Computed values

When trigonal Cu-Al compound CuAl5 in P-3m1, #164 (-1.5% axial strain in the [0001] direction) is calculated with DFT (PBEsol) (remark: doubtful), the elastic strain energy is 2.270 meV/atom.
When Fe2P-type Pt2Ge (under uniaxial strain of +2.25% in the [1-100] direction, other dimensions fixed) is calculated with DFT-LDA, the N(E) within ~0.2 eV of EF is 0.229 states/eV per atom.
When hexagonal copper zinc germanide Cu6ZnGe in P-6m2, #187 is calculated with PET-OMAD-S (machine-learned potential), the lowest optical phonon frequency at Γ (imaginary shown as negative) is 98.02 cm⁻¹.
We ran PET-OMAD-S (machine-learned potential) on SnGeSi8 in R3m (+1.5% biaxial strain in the (0001) plane) and found that its elastic strain energy is 4.941 meV/atom and its average in-plane stress (σxx + σyy)/2 (tensile > 0) is 2.395 GPa.